When Sn2Sb2O4ICl (Amm2) is calculated with MACE-MPA-0 (machine-learned potential), the heat of formation is -1.3 eV atom⁻¹.
When TaTiNb4Mo6 (Cmmm) (1 + 1 superlattice) is calculated with PET-OMat-S (machine-learned potential), the heat of formation is -0.1 eV atom⁻¹.